r²SCAN+rVV10 predicts that a neutral O vacancy in LaO₆PbSb (No. 149) (27-atom supercell) has a theoretical width of the largest electronic gap close to EF of 2.116 eV and a theoretical gap between the highest occupied and lowest unoccupied levels of 2.116 eV.
HSE06+D3(BJ) predicts that Sn4S3Se5 (P3m1) has a theoretical width of the largest electronic gap close to EF of 1.412 eV and a theoretical gap between the highest occupied and lowest unoccupied levels of 1.412 eV.
SCAN+rVV10 gives thallous molybdate (No. 5) a theoretical width of the largest electronic gap close to EF of 3.464 eV and a theoretical gap between the highest occupied and lowest unoccupied levels of 3.464 eV.
When CuInS2 (I-42d) is measured, the band gap is 1.55 eV (chalcopyrite, direct). B3LYP predicts that chalcopyrite copper indium disulfide has a theoretical width of the largest electronic gap close to EF of 1.475 eV and a theoretical gap between the highest occupied and lowest unoccupied levels of 1.475 eV.
HISS predicts that a neutral S vacancy (site 1 of 5) in Pb₅S₅TeZn (No. 1) (24-atom supercell) has a theoretical width of the largest electronic gap close to EF of 0.960 eV and a theoretical gap between the highest occupied and lowest unoccupied levels of 0.960 eV.
HSE06 gives a neutral F vacancy (site 1 of 3) in RbBeF3 (P212121) (40-atom cell) a theoretical width of the largest electronic gap close to EF of 5.843 eV, a theoretical gap between the highest occupied and lowest unoccupied levels of 2.316 eV, a total magnetic moment per cell of 1 μB and a largest single-site spin moment (m_max) of 0.049 μB.
vdW-DF-cx gives Al₅As₂₅B₅Ga₁₄Si (No. 8) a theoretical width of the largest electronic gap close to EF of 0.780 eV and a theoretical gap between the highest occupied and lowest unoccupied levels of 0.000 eV.
HSE06 gives MnRb₂Se₂ (No. 72) (remark: not the ground state) a theoretical width of the largest electronic gap close to EF of 2.574 eV, a theoretical gap between the highest occupied and lowest unoccupied levels of 2.574 eV and a largest single-site spin moment (m_max) of 4.466 μB.